{"formula": "MgLaCoAl₂", "sg": "P4/mmm, No. 123", "xc": "PBEsol", "average volume per atom [Å³ per atom]": 19.6}
{"formula": "KRbAuBr₃Cl", "sg": "Pm, No. 6", "xc": "r2SCAN+rVV10", "average volume per atom [Å³ per atom]": 33.1}
{"formula": "ScTi₂InC", "sg": "P4/mmm, No. 123", "xc": "r2SCAN", "average volume per atom [Å³ per atom]": 16.2}
{"formula": "MoZrSnSe₆", "sg": "R3, No. 146", "xc": "BEEF-vdW", "average volume per atom [Å³ per atom]": 27.3}
{"formula": "Ga₄N₃As", "sg": "P3m1, No. 156", "case": "uniaxial [1-100] strain of -3%", "xc": "r2SCAN+SOC", "average volume per atom [Å³ per atom]": 13.6}
{"formula": "LaNiAs", "sg": "P6₃/mmc, No. 194", "xc": "HSE06", "average volume per atom [Å³ per atom]": 20.3}
{"formula": "ordered Ge₀.₇Sn₀.₃", "sg": "Imm2, No. 44", "xc": "LDA", "average volume per atom [Å³ per atom]": 25.1}
{"formula": "AgBSe₂", "sg": "Cc, No. 9", "case": "at 8 GPa", "xc": "r2SCAN", "average volume per atom [Å³ per atom]": 17.1}
{"formula": "Ti₄NbWAl₆", "sg": "C2/m, No. 12", "xc": "r2SCAN-L", "average volume per atom [Å³ per atom]": 15.8}
{"formula": "RbCaSbI₆", "sg": "P312, No. 149", "case": "(0001)-plane biaxial strain: -0.75%", "xc": "PBEsol", "average volume per atom [Å³ per atom]": 46.8}
{"formula": "BSeCl", "sg": "Amm2", "case": "-1% uniaxial strain along [010]", "xc": "HSE06+D3", "average volume per atom [Å³ per atom]": 26.0}
{"formula": "Nb₂B₃", "sg": "Imm2, No. 44", "xc": "PET-OMat-S (machine-learned potential)", "average volume per atom [Å³ per atom]": 10.8}
{"formula": "Be₂Zn₃SSe₄", "sg": "R3m, No. 160", "case": "at 2 GPa", "xc": "r2SCAN0", "average volume per atom [Å³ per atom]": 19.3}
{"formula": "Li₂InAlS₄", "sg": "I-42m, No. 121", "xc": "r2SCAN", "average volume per atom [Å³ per atom]": 21.0}
{"formula": "ScCo2ZnGe2", "sg": "P-3m1", "xc": "LDA", "average volume per atom [Å³ per atom]": 13.6}
{"formula": "Y₃IrZn₂", "sg": "P4/mmm, No. 123", "xc": "WC", "average volume per atom [Å³ per atom]": 21.0}